{"compound": "tetragonal BaRh₂GaAs", "space_group": "I4mm, #107", "system": "(100) biaxial strain, ε = +1%", "method": "GGA-PBEsol", "average volume per atom [Å³/atom]": 20.7}
{"compound": "monoclinic ordered InP₀.₄As₀.₆", "space_group": "Cm, #8", "system": "at p = 6 GPa", "method": "r²SCAN", "remark": "without LO-TO splitting", "ω_max(Γ) [cm⁻¹]": 355}
{"compound": "tetragonal LiZnNO₄", "space_group": "I4̄, #82", "method": "HSE", "remark": "without LO-TO splitting", "ω_max(Γ) [cm⁻¹]": 1030}
{"compound": "Li2HgSiS2Se2", "space_group": "Fmm2", "method": "r2SCAN+SOC", "computed minimum direct band gap [eV]": 1.917}
{"compound": "tetragonal Mo₂IrRh", "space_group": "P4/mmm, #123", "method": "HSE", "c13 [GPa]": 208.1, "c33 [GPa]": 584.5, "c44 [GPa]": 226.4, "Poisson's ratio (Voigt–Reuss–Hill average)": 0.256, "polycrystalline longitudinal sound velocity [km/s]": 6.452, "polycrystalline transverse sound velocity [km/s]": 3.695}
{"compound": "cubic Hf₄Ir₄Bi₃Sb", "space_group": "P4̄3m, #215", "method": "MACE-MPA-0 (machine-learned potential)", "formation enthalpy [eV atom⁻¹]": -0.66}
{"compound": "monoclinic Ba₂MgB₂S₆", "space_group": "C2/m, #12", "method": "PET-MAD-S 1.6 (machine-learned potential)", "average volume per atom [Å³/atom]": 22.6}
{"compound": "MgZn2P2", "space_group": "P-3m1", "method": "PET-OMat-S (machine-learned potential)", "formation enthalpy [eV atom⁻¹]": -0.38}
{"compound": "orthorhombic Sr₂Zn₃Ge", "space_group": "Pmm2, #25", "method": "MS-B86bl", "computed electronic band gap [eV]": 0.00}
{"compound": "orthorhombic PtAuCuIn", "space_group": "F222, #22", "method": "PET-MAD-S 1.6 (machine-learned potential)", "average volume per atom [Å³/atom]": 16.1}
{"compound": "cubic LaInF₆", "space_group": "Fm3̄m, #225", "system": "(001) biaxial strain, ε = -1%", "method": "PET-MAD-S 1.6 (machine-learned potential)", "remark": "without LO-TO splitting", "ω_max(Γ) [cm⁻¹]": 619}
{"compound": "monoclinic ZnN₆", "space_group": "P2₁/c, #14", "system": "under uniaxial strain of -0.75% in the [010] direction", "method": "DD-r2SCANH", "computed electronic band gap [eV]": 6.62}
{"compound": "orthorhombic InAlO₃", "space_group": "Pmn2₁, #31", "method": "HLE17", "remark": "doubtful", "hole conductivity effective mass (directional harmonic mean) [m_0]": 3.540}
{"compound": "MgAgInTe3", "space_group": "Cm", "method": "GGA-PBEsol", "remark": "without LO-TO splitting", "ω_max(Γ) [cm⁻¹]": 254}
{"compound": "monoclinic ordered Sn₀.₅Ge₀.₂₅Si₀.₂₅", "space_group": "C2, #5", "system": "under uniaxial strain of +1.2% in the [100] direction", "method": "PET-OMat-S (machine-learned potential)", "wavenumber of the lowest-lying optical phonon at the Brillouin zone centre (negative if imaginary) [cm⁻¹]": 55.46}
{"compound": "hexagonal Zr₂Se", "space_group": "P6₃/mmc, #194", "system": "(112̄0)-plane biaxial strain: +1.5%, cell clamped out of plane", "method": "GFN1-xTB (tight binding)", "remark": "doubtful: it relaxed to a cell whose proportions differ from the given one's by over 8%", "near-Fermi-level density of states (DOS, window half-width ≈ 0.2 eV) [states/eV per atom]": 4.345, "strain energy Es [meV per atom]": 6.527, "average in-plane stress (tensile positive) [GPa]": 1.378}